{"formula": "methylated a-SiO₂ (SiOCH model) with 2.8 Si-CH₃ and 1.4 OH per nm²", "case": "(2,4-dimethylpentadienyl)(ethylcyclopentadienyl)ruthenium adsorbed on a full inhibitor layer of bis(dimethylamino)dimethylsilane (bound by SiMe2(NMe2)2 + H* → SiC4H12N* + C2H7N; 0.7 per nm²), 1.45 nm² periodic slab model", "xc": "transition-state theory on rev-vdW-DF2//r2SCAN+rVV10", "remark": "not checked against measurements; one patch of a glass that a learned potential made; the slab may have a lower form; with estimated vibrations", "log10 of the rate constant of molecular desorption in s⁻¹ (150 °C)": 12.4}